At the r2SCAN level, S_Al at the coincidence-site-lattice interface between Al-terminated θ-CuAl2(001) and N-terminated WC-type TaN(0001) (1 solute per 1.08 nm², 3:15 surface unit cell match, twist angle 15°, TaN strain 0.1% and -3.7%) (remark: not checked against measurements; an idealized interface, with no sites tried inside the TaN; the solute relaxes over 1 Å off that site) shows an E_seg at the most stable segregation site, relative to a substitutional site in bulk CuAl2 (negative if bound) of -1.23 eV.
According to RPBE, Pd substituting for Cu at the Σ5 (310)[001] symmetric tilt grain boundary in θ-CuAl2 (0.91 nm² per solute atom) (remark: not checked against measurements) has an E_seg at the most stable segregation site, relative to a substitutional site in bulk CuAl2 (negative if bound) of -0.05 eV.